Calculated properties

LAK on r2SCAN geometries gives an In atom (bonded to 6 O; 3.87 Å from the defect) at an O vacancy holding one H (charge +1; as H on metal; the missing O was bonded to 3 In and 1 Zn; nearest metals In at 2.0 Å, Zn at 2.5 Å, In at 2.6 Å, In at 2.8 Å and In at 3.0 Å) in non-crystalline In-Zn oxide of metal composition In:Zn = 5:1 (remark: such values missed their lab check, which had only other elements; a learned potential made the glass) a ¹¹⁵In quadrupole coupling C_Q (eQV_zz/h) of 231 MHz. DFT (r2SCAN) gives an O atom (bonded to 2 In and 1 Ga; 3.39 Å from the defect) at an O vacancy holding one H (charge -1; as H on metal; the missing O was bonded to 1 In, 1 Ga and 1 Zn; nearest metals Zn at 1.6 Å, Ga at 2.0 Å, In at 2.5 Å, Ga at 3.2 Å and Zn at 3.7 Å) in amorphous InGaZnO4 of low density (4.75 g/cm³) (remark: not checked against measurements; a learned potential made the glass; metals trap two of the electrons, and in HSE06 such forms are almost never as stable as charge +1; without the cell's charged background, about 0.2 eV higher per unit of positive charge; with the core hole its sign may differ) an O 1s binding energy shift without final-state effects, relative to the O average in the defect-free film of 0.46 eV and an initial-state contribution to the O 1s binding energy shift, referenced to the same atom with no defect present of -0.32 eV. rev-vdW-DF2//r2SCAN+rVV10 predicts that the etch step *Cu + *H → CuH(g) (the Cu is an adatom, and takes H from the terrace) on Cu(100) with its terrace covered by 1.0 H per nm² (simulation cell with a 1.01 nm² cross-section parallel to the surface) (remark: not checked against measurements) has a reaction energy including product desorption of 2.58 eV, a ΔE<sub>rxn</sub> before desorption of the products of 0.15 eV and a desorption energy (E<sub>des</sub>) of the gas-phase product of 2.43 eV. r2SCAN on r2SCAN+rVV10 geometries predicts that a surface O atom (bonded to H and Ga, and to Mo of the adsorbate; 0.1 Å below the adsorbate-free surface's top heavy atom; one of 2 alike) beside the adsorbed product of the step O-H* + MoO2Cl2 → O-MoO2Cl* + HCl on GaN(0001) with 75% OH and 25% H<sub>2</sub>O on the top-layer Ga sites (at a coverage of 0.95/nm²) (remark: the slab has an unscreened polarization field; the surface is metastable, as it has a lower form; the product may have lower forms) has a ground-state partial charge on O from Bader analysis of -1.31 e, a Q<sub>Bader</sub> of O (final state, incl. core-hole charge) of -0.81 e and a range of initial-state O 1s core-level shifts among like atoms (max − min) of 0.06 eV. LAK on r2SCAN geometries predicts that the 108 O atoms in non-crystalline In-Ga oxide of metal composition In:Ga = 2:1 (no defects, quench #1) (remark: such values missed their lab check; a learned potential made the glass) has a mean abs(C_Q) of O-17 over all sites of 3.64 MHz, a mean absolute ¹⁷O C_Q of the 60 OM3 sites (M = metal) of 4.55 MHz and a mean absolute ¹⁷O C_Q of the 48 OM4 sites (M = metal) of 2.50 MHz. LAK ΔSCF on r2SCAN geometries gives an O atom (neighbours Ga at 1.94 Å (which has 5 O), Zn at 2.05 Å (4 O), In at 2.21 Å (5 O), In at 2.23 Å (6 O); 2.57 Å from the defect) at an O vacancy (charge +2; the missing O was bonded to 3 In and 1 Zn; nearest metals Zn at 2.1 Å, In at 2.4 Å, In at 2.7 Å, In at 2.8 Å and Ga at 3.2 Å) in amorphous oxide with a metal composition of In:Ga:Zn = 4:1:1 (remark: not checked against measurements; a learned potential made the glass; includes a lasting rearrangement of the glass; without the cell's charged background, about 0.2 eV higher per unit of positive charge) an O 1s binding energy relative to the average for oxygen in the defect-free film of 0.73 eV. DFT (r2SCAN) predicts that tantalum impurity at the CSL Σ3 (112)[1-10] symmetric tilt boundary in face-centred cubic rhodium (substituted for Rh where the boundary is most open, one solute atom per 0.71 nm² of grain boundary) (remark: this method missed its lab check) has a solute binding energy relative to a substitutional site in bulk Rh, negative if bound of 0.17 eV. RPBE ΔSCF on r2SCAN+rVV10 geometries predicts that a C atom (in C6H7; bonded to 3 C, and to Ru of the surface) of reacted Pt(MeCp)Me3 (split into C2H6Pt (on Ru), C6H7 (on Ru) and CH3 (on Ru)) on bare Ru(0001) (coverage 0.99 per nm²) (remark: its lab check passed, but had no case like this; other products may be lower) has an E<sub>B</sub>(C 1s) (E<sub>F</sub> = 0, calibrated to one experimental line) of 284.20 eV. rev-vdW-DF2 predicts that SiH3I adsorbed on Si-terminated PtSi(011) (axes b < a < c) has a minimum adsorbate–surface I–Si distance of 2.98 angstrom, a r<sub>max</sub>(Si–H), adsorbate-internal bonds of 1.49 angstrom and a d(Si–I) in the adsorbate of 2.52 angstrom. PBEsol on rescaled r2SCAN geometries predicts that cleavage fracture on a (111) plane decorated with Pd_Al substitutional defects in aluminum (space group Fm-3m, cubic) (Pd areal density 3.63 nm⁻², i.e. 1 per 4 in-plane primitive cells, uncharged cell, interlayer spacing 2.30 Å at the cut) (remark: the same calculation in r2SCAN missed its lab check) has a change in relaxed work of separation per Pd atom (bulk-to-surface segregation energy, negative if embrittling) of 0.00 eV and a relative change in relaxed W<sub>sep</sub> vs. the pure crystal of 0.0 %. ωB97M-V//PBE0-D3(BJ) predicts that the gas-phase reaction Cu(NEtMe) → Cu(NHMe) + C2H4 (remark: not checked against measurements) has a heat of reaction at 298 K (ΔH, negative if exothermic) of 80.0 kJ mol⁻¹, a G(products) − G(reactants) at 298 K and 1 bar of 32 kJ mol⁻¹, a G(products) − G(reactants) at 500 K and 1 bar of -1 kJ mol⁻¹ and a G(products) − G(reactants) at 700 K and 1 bar of -34 kJ mol⁻¹. scalar-relativistic CCSD(T) predicts that the Cd + Cs system (two neutral atoms in free space) (lowest electronic state found, relative to the separated-atom limit) (remark: not checked against measurements) has a pair interaction energy at an interatomic distance of 1.6 Å of 29.74 eV, a pair interaction energy at an interatomic distance of 1.8 Å of 15.65 eV, a pair interaction energy at an interatomic distance of 2 Å of 8.706 eV, a pair interaction energy at an interatomic distance of 2.2 Å of 5.094 eV, a pair interaction energy at an interatomic distance of 2.4 Å of 3.105 eV and a pair interaction energy at an interatomic distance of 2.6 Å of 1.965 eV. transition-state theory on RPBE with r2SCAN+rVV10's prefactor predicts that a single Ru adatom on the Mo(110) surface whose outermost layer is one-quarter Ti (remark: not checked against measurements; the added element's arrangement is assumed) has an adatom hop rate per path along the easy diffusion direction at 25 °C of 0.063 s⁻¹, an adatom hop rate per path along the easy diffusion direction at 100 °C of 32 s⁻¹, an adatom hop rate per path along the easy diffusion direction at 250 °C of 40000 s⁻¹ and an adatom hop rate per path along the easy diffusion direction at 400 °C of 2.1e+06 s⁻¹. r2SCAN+rVV10 predicts that the reaction N-H* + Hf(MeCp)2Me(OMe) → N-Hf(MeCp)2Me* + MeOH (Hf(MeCp)2Me(OMe) = methoxo(methyl)bis(methylcyclopentadienyl)hafnium) at a full inhibitor layer of acetylacetone (enol) (bound by Hacac + NH2* → C5H7O2* + NH3; 3.4 per nm²), less one molecule per cell, on a-Si<sub>3</sub>N<sub>4</sub> slab terminated by NH<sub>2</sub> (4.3 nm⁻²) and NH (4.3 nm⁻²) (cell footprint 1.16 nm²) (remark: not checked against measurements; a higher saddle may lie on the way; a spectator ligand has slipped on or left its metal; its edge-sharing tetrahedra may be unusually reactive; one patch of a glass that a learned potential made; the slab has a lower form) has an energy of the transition state with respect to the separated reactants of 2.49 eV, an activation energy from the adsorbed state of 3.41 eV and a shift of the transition-state energy by the inhibitor, inhibited less uninhibited surface, each at its best site of 2.57 eV. r2SCAN+rVV10 predicts that anatase TiO2 with 2 Sc for Ti and 1 W for Ti in 8 formula units (lowest arrangement found, stress-free, space group Cm, the ideal anatase cell's axes a ≤ b) (remark: this method missed its lab check; functionals disagree on whether it's polar; the cell is polar, so this may be a frozen ferroelectric's response) has an ω<sub>soft</sub> (E ∥ a) of 26 cm^-1, a polar soft-mode frequency ω<sub>SM</sub> along b of 52 cm^-1, a soft TO mode frequency for E ∥ c of 315 cm^-1, a relative weight of the soft mode in the phonon part of the permittivity (E ∥ a) of 0.81, a relative contribution of the soft mode to the lattice dielectric constant along b of 0.34 and a Δε<sub>soft</sub>/ε<sub>ion</sub> along c of 0.17. r2SCAN+rVV10 predicts that the reaction BCl3(g) → BCl2* + Cl* (dissociative adsorption) at two neighbouring atoms of a step's edge (bare Si and bare Si) on otherwise H-passivated Si(001)-2×1 surface with non-rebonded SB steps (cell cross-section 4.73 nm² parallel to the surface) has a ZPE(adsorbed state before reaction) − ZPE(separated reactants) of 0.01 eV and a difference in zero-point energy between the product and the separated reactants (product minus reactants) of 0.03 eV. DFT (r2SCAN) gives the copper self-interstitial in CuAl (space group C2/m, monoclinic) (β = 125°) (remark: this method missed its lab check on diffusion in compounds; the path runs obliquely to this direction) a migration energy along a of 1.58 eV, a diffusion activation energy Q along the a axis, defect formation plus migration, stoichiometric composition at 300 °C of 2.10 eV, a migration barrier along c of 1.58 eV and an activation energy for diffusion along c (formation + migration), stoichiometric crystal at 300 °C of 2.10 eV. r2SCAN+rVV10//rev-vdW-DF2 predicts that the reaction Si3H8* + I* → SiH3SiH2SiH2* + HI* on Si-terminated TiSi(210) (axes b < c < a) (remark: the same calculation in rev-vdW-DF2 missed its lab check; an adsorbate has partly split) has an E<sub>a</sub> relative to separately adsorbed reactants of 1.25 eV. ωB97M-V/SMD//B3LYP-D4 predicts that the intermediate in the aqueous cleavage of the Si-N bond of Si(NHSiH3)2(OH)-NHSiH3 (a cluster model of silicon nitride) by acid hydrolysis with H3O⁺ (3 further explicit waters, etchant at 1 mol/L, associative path; at this point: adduct) has a WBI of the Si–N bond to the leaving group of 0.43, an IAO charge on the central Si atom of 1.75 e and an IAO charge on the leaving N of -0.93 e. rev-vdW-DF2//r2SCAN+rVV10 gives Hf(NO3)4 adsorbed on a-MoO<sub>3</sub> surface (4.1 OH nm⁻²) representing the native oxide of molybdenum (cell footprint 1.46 nm²) (remark: not checked against measurements; one patch of a glass that a learned potential made) a non-dissociative adsorption energy (negative if bound) of -0.97 eV. scalar-relativistic CCSD(T) gives the Si + Co system (two neutral atoms in free space) (lowest electronic state found, relative to the separated-atom limit) (remark: not checked against measurements) a pair interaction energy at an interatomic distance of 1.1 Å of 31.87 eV, a pair interaction energy at an interatomic distance of 1.2 Å of 19.36 eV, a pair interaction energy at an interatomic distance of 1.3 Å of 11.53 eV, a pair interaction energy at an interatomic distance of 1.4 Å of 6.491 eV, a pair interaction energy at an interatomic distance of 1.5 Å of 2.988 eV and a pair interaction energy at an interatomic distance of 1.6 Å of 0.602 eV. PBE0-D3(BJ)//ωB97X-D3(BJ) predicts that the gas-phase DEA reaction SeHCl + e⁻ → SeCl + H⁻ (remark: not checked against measurements) has a thermochemical threshold at 0 K of 2.33 eV. PBEsol on HSE06 geometries predicts that carbon incorporated on the oxygen sublattice in monoclinic hafnium dioxide (charge -1, spin 1/2, on the O site with 4 Hf at a mean 2.20 Å, about C1 symmetry, nucleus: Hf with 6 O at 2.08 to 2.24 Å and 1 C at 2.20 Å, 2.2 Å from the atom with the most spin) (remark: this charge is never the stable one) has a net spin within the atom's Voronoi cell of 0.002 electrons. r2SCAN+rVV10 gives HfCl4 adsorbed on a full inhibitor layer of bis(dimethylamino)dimethylsilane (bound by SiMe2(NMe2)2 + H* → SiC4H12N* + C2H7N; 2.3 per nm²) on hydroxylated monoclinic ZrO<sub>2</sub>(-111) facet bearing 4.5 bridging OH groups per square nanometer (cell footprint 1.33 nm²) (remark: not checked against measurements; the reference layer relaxed to a lower form) a non-dissociative adsorption energy (negative if bound) of -0.37 eV.